First-principles data

Formula	Space group	Case	Functional	Result
Ca3YNP2	Immm	+1.5% uniaxial strain along [001], other dimensions held	DFT (r2SCAN)	CBM effective mass 0.30 m_e
ordered Si0.375Ge0.625	P-43m	-	GFN1-xTB (tight binding)	minimum optical phonon frequency ω_min at the Γ point (imaginary modes negative) 69.87 cm⁻¹